DFT results

With r2SCAN, we obtain for SrAuZn (space group P-6m2) a reflection dip wavelength λ_dip of 610 nm and a reflectivity at the dip of 52 %.